Simulation summary

## MgP4 (space group P21/c, monoclinic), electron carriers
HSE06+SOC results
thermoelectric power at 300 K and a carrier density of 1e+18 cm⁻³: -471 μV/K
thermoelectric power at 300 K and a carrier density of 1e+19 cm⁻³: -278 μV/K
thermoelectric power at 300 K and a carrier density of 1e+20 cm⁻³: -114 μV/K
thermoelectric power at 300 K and a carrier density of 1e+21 cm⁻³: -23 μV/K

## NaCdVO4 (space group Cmcm, orthorhombic), hole transport
r2SCAN+SOC results
thermoelectric power at 300 K and a carrier density of 1e+18 cm⁻³: 569 μV/K
thermoelectric power at 300 K and a carrier density of 1e+19 cm⁻³: 373 μV/K
thermoelectric power at 300 K and a carrier density of 1e+20 cm⁻³: 194 μV/K
thermoelectric power at 300 K and a carrier density of 1e+21 cm⁻³: 113 μV/K

## YCu2InO4 (space group P-3m1, trigonal), electron carriers
HSE06+SOC results
thermoelectric power at 300 K and a carrier density of 1e+18 cm⁻³: -428 μV/K
thermoelectric power at 300 K and a carrier density of 1e+19 cm⁻³: -237 μV/K
thermoelectric power at 300 K and a carrier density of 1e+20 cm⁻³: -84 μV/K

## B3 ZnO, electron carriers
r2SCAN+SOC results
thermoelectric power at 300 K and a carrier density of 1e+18 cm⁻³: -279 μV/K
thermoelectric power at 300 K and a carrier density of 1e+19 cm⁻³: -112 μV/K
thermoelectric power at 300 K and a carrier density of 1e+20 cm⁻³: -31 μV/K